Calculated properties

Meep, on r2SCAN+rVV10 with the gap of HSE06 run on Li8InGa7Te16 [P-4] finished: wire-grid transmission for the passed polarisation at 248 nm = 41 %